Crystal  Symmetry  Theory  Shear modulus (VRH average) [GPa]  Hill Young's modulus EH [GPa]  Maximum zone-centre phonon frequency ω_max of the modelled cell [1/cm]  Mixing energy relative to TiPd₃ and TiNi₃ in the Pm-3m structure [meV per atom]  ν_VRH  Polycrystalline longitudinal elastic wave velocity vl [km/s]
Ti₂Ni₅Pd  I4/mmm, tetragonal  MACE-MPA-0 (machine-learned potential)  92.86  239.3  275.9  41.05  0.289  6.140